Simulation summary

| compound | symmetry | case | functional | computed smallest direct gap [eV] |
|---|---|---|---|---|
| Al3PAs2 | P3m1 | - | evGW0@PBEsol | 2.682 |
| hafnon (hafnium(IV) silicate) | - | -3% uniaxial strain along [110], other dimensions held | RS-DDH+SOC | 8.809 |